HSE predicts that Co at an interstitial site in m-hafnia (charge 0, spin 1/2, about C1 symmetry, nucleus: Hf with 7 O at 2.10 to 2.26 Å and 1 Co at 2.75 Å, 2.75 Å from the atom with the most spin) (remark: hardly checked against measurements for such a metal; the orbital term is left out, and may be large; the isotropic part lacks core polarization) has an isotropic hyperfine coupling constant of ¹⁷⁷Hf of -4.92 MHz and a ¹⁷⁷Hf dipolar HFC A$_{dip}$ (A∥ = A$_{iso}$ + 2A_dip) of -4.55 MHz.